formula & space group & system & method & birefringent walk-off at the best phase-matching orientation for a 532 nm pump [degrees] & optical anisotropy Δn (532 nm) & min. phase-matched λ$_{2ω}$ [nm] \\
\hline
PON & Pna2$_1$ & wavelength: 532 & crystal optics for second-harmonic generation (r2SCAN's bands, shifted to HSE06's gap) & 2.8 & 0.171 & 187 \\